Computed values

Ti2Pt4Cu3 (space group C2/m) was studied in r2SCAN, where its real part of the dielectric function at 633 nm equals 4.1 and its ε_2 at 633 nm equals 31.

TaNbIr2 (space group P4/mmm) was studied in r2SCAN, where its real part of the dielectric function at 633 nm equals 15 and its ε_2 at 633 nm equals 18.

Within r²SCAN+rVV10, PdZr6Cl15 (space group Im-3m) is found to have a real part of the dielectric function at 633 nm of 3.4 and an ε_2 at 633 nm of 2.4.

Within r2SCAN, SrCa2Pt2 (space group Cmc21) is found to have a real part of the dielectric function at 633 nm of -1.8 and an ε_2 at 633 nm of 12.